Simulation summary

HSE06 on r2SCAN geometries run on amorphous phase of InGaZnO₄ (270 K/ps quench), In atom (bonded to 5 O at 2.03 to 2.20 Å) (the higher in coupling of 2 such), defect-free quenched configuration #3 (remark: such values missed their lab check, which had only other elements; a learned potential made the glass) finished: nuclear quadrupole interaction constant C_Q(¹¹⁵In) = 233 MHz
HSE06 on r2SCAN geometries run on a-In-Zn-O (cation ratio In:Zn = 1:1), In atom (bonded to 6 O; 3.59 Å from the defect) at an O vacancy holding two H (charge 0; as two H on metals; the missing O was bonded to 2 In and 1 Zn; nearest metals Zn at 1.9 Å, In at 2.0 Å, In at 2.1 Å, In at 3.1 Å and In at 3.4 Å) (remark: such values missed their lab check, which had only other elements; a learned potential made the glass; includes a lasting rearrangement of the glass) finished: nuclear quadrupole interaction constant C_Q(¹¹⁵In) = 230 MHz
HSE06 on r2SCAN geometries run on amorphous In-Ga-Zn-O (In:Ga:Zn = 10:1:1), In atom (bonded to 6 O; 3.84 Å from the defect) at an O vacancy holding one H (charge -1; as H on metal; the missing O was bonded to 4 In; nearest metals In at 2.2 Å, In at 2.2 Å, In at 2.2 Å, In at 2.3 Å and In at 3.6 Å) (remark: such values missed their lab check, which had only other elements; a learned potential made the glass; it may ionize in a larger cell; metals trap two of the electrons, and in HSE06 such forms are almost never as stable as charge +1) finished: nuclear quadrupole interaction constant C_Q(¹¹⁵In) = 165 MHz
LAK on r2SCAN geometries run on amorphous In-Ga-Zn-O (In:Ga:Zn = 4:1:1), In atom (bonded to 5 O; 3.91 Å from the defect) at an O vacancy (charge 0; the missing O was bonded to 2 In and 2 Ga; nearest metals Ga at 1.5 Å, Ga at 1.7 Å, In at 2.3 Å, In at 2.4 Å and Ga at 3.4 Å) (remark: such values missed their lab check, which had only other elements; a learned potential made the glass; the structure isn't a minimum in HSE06) finished: nuclear quadrupole interaction constant C_Q(¹¹⁵In) = -235 MHz
HSE06 on r2SCAN geometries run on amorphous In-Ga-Zn oxide (In:Ga:Zn = 3:1:2), In atom (bonded to 6 O; to 5 O without the defect; 3.66 Å from the defect) at interstitial H (charge +1; as a hydroxyl; nearest metals In at 2.6 Å, In at 2.6 Å, In at 2.7 Å, In at 3.1 Å and In at 3.3 Å) (remark: such values missed their lab check, which had only other elements; a learned potential made the glass) finished: nuclear quadrupole interaction constant C_Q(¹¹⁵In) = 337 MHz
HSE06 on r2SCAN geometries run on amorphous In2O3, In atom (bonded to 6 O; 3.89 Å from the defect) at interstitial H (charge -1; as a hydroxyl; nearest metals In at 2.9 Å, In at 2.9 Å, In at 2.9 Å, In at 3.0 Å and In at 3.0 Å) (remark: such values missed their lab check, which had only other elements; a learned potential made the glass; it may ionize in a larger cell; metals trap two of the electrons, and in HSE06 such forms are almost never as stable as charge +1; includes a lasting rearrangement of the glass; the sign means little, as η is near 1) finished: nuclear quadrupole interaction constant C_Q(¹¹⁵In) = -290 MHz
DFT-r2SCAN run on amorphous In-Ga-Zn oxide (In:Ga:Zn = 2:1:2), In atom (bonded to 6 O; to 5 O without the defect; 2.81 Å from the defect) at interstitial H (charge -1; as a hydroxyl; nearest metals Zn at 2.5 Å, In at 2.6 Å, Ga at 2.6 Å, Zn at 2.6 Å and Zn at 2.7 Å) (remark: such values missed their lab check, which had only other elements; a learned potential made the glass; it may ionize in a larger cell; metals trap two of the electrons, and in HSE06 such forms are almost never as stable as charge +1) finished: nuclear quadrupole interaction constant C_Q(¹¹⁵In) = 186 MHz, EFG tensor asymmetry = 0.77
LAK on r2SCAN geometries run on a-In-Ga-O (cation ratio In:Ga = 3:1), In atom (bonded to 6 O at 2.08 to 2.34 Å) (the lower in coupling of 2 such), defect-free quenched configuration #4 (remark: such values missed their lab check, which had only other elements; a learned potential made the glass) finished: nuclear quadrupole interaction constant C_Q(¹¹⁵In) = -167 MHz
DFT-r2SCAN run on amorphous In-Ga-Zn-O (In:Ga:Zn = 1:1:2), In atom (bonded to 6 O at 2.13 to 2.23 Å), defect-free quenched configuration #4 (remark: such values missed their lab check, which had only other elements; a learned potential made the glass) finished: nuclear quadrupole interaction constant C_Q(¹¹⁵In) = -73 MHz, EFG tensor asymmetry = 0.13
HSE06 on r2SCAN geometries run on amorphous In-Ga-Zn-O (In:Ga:Zn = 1:2:1), In atom (bonded to 6 O; 3.72 Å from the defect) at interstitial H (charge -1; as H on metal; nearest metals Zn at 1.7 Å, Ga at 1.9 Å, Ga at 2.5 Å, Ga at 2.8 Å and Zn at 3.1 Å) (remark: such values missed their lab check, which had only other elements; a learned potential made the glass; usually not the lowest form at this charge; includes a lasting rearrangement of the glass) finished: nuclear quadrupole interaction constant C_Q(¹¹⁵In) = 307 MHz
DFT-r2SCAN run on amorphous In-Ga-Zn-O (In:Ga:Zn = 2:2:1), In atom (bonded to 6 O; 2.64 Å from the defect) at interstitial H (charge -1; as H on metal; nearest metals Ga at 1.5 Å, Ga at 2.5 Å, In at 2.6 Å, In at 3.0 Å and In at 3.1 Å) (remark: such values missed their lab check, which had only other elements; a learned potential made the glass; usually not the lowest form at this charge; includes a lasting rearrangement of the glass; the sign means little, as η is near 1) finished: nuclear quadrupole interaction constant C_Q(¹¹⁵In) = -155 MHz, EFG tensor asymmetry = 0.91
DFT-r2SCAN run on amorphous In-Ga-Zn-O (In:Ga:Zn = 4:2:3), In atom (bonded to 5 O; 3.13 Å from the defect) at an O vacancy holding one H (charge -1; as H on metal; the missing O was bonded to 2 In and 1 Ga; nearest metals In at 1.9 Å, In at 2.1 Å, Ga at 2.9 Å, In at 3.1 Å and Ga at 3.2 Å) (remark: such values missed their lab check, which had only other elements; a learned potential made the glass; it may ionize in a larger cell; metals trap two of the electrons, and in HSE06 such forms are almost never as stable as charge +1; includes a lasting rearrangement of the glass) finished: nuclear quadrupole interaction constant C_Q(¹¹⁵In) = 192 MHz, EFG tensor asymmetry = 0.15